First-principles data

baddeleyite (zirconia), nitrogen interstitial by HSE06 (remark: the guest may have taken a host atom's site) -> d<sub>min</sub>(N–Zr), q = -3 2.00 angstrom